YScSiO5 [C2], neutral Y_i center, 32-atom supercell, referenced to the pure elements by MACE-MPA-0 (machine-learned potential) -> formation energy 2.91 eV
RuPtCu2Al8 [C222], neutral Pt_Cu center (next to 8 Al and 2 Ru), 36-atom supercell, referenced to the pure elements by DFT-PBEsol -> formation energy -1.27 eV
Sc2In2AlN5 [R3m], neutral Al_Sc center (site 2 of 2), 40-atom supercell, referenced to the pure elements by DFT (r2SCAN) -> formation energy 2.16 eV
B2 RuTi, (110) face, 8.7-Å-thick slab by DFT-PBE -> surface energy 2.55 J/m²